AgHg2FeTe4 [I-42m] was studied in r²SCAN+rVV10, where its mean atomic volume equals 32 A^3/atom.
MoSe3 [P1] was studied in r²SCAN+rVV10, where its mean atomic volume equals 23 A^3/atom.
Within r²SCAN+rVV10, SiSeF8 [P-3] is found to have a mean atomic volume of 14 A^3/atom.
Within r²SCAN+U, cubic ZnMn3O4 [P-43m, cubic] is found to have a mean atomic volume of 13 A^3/atom.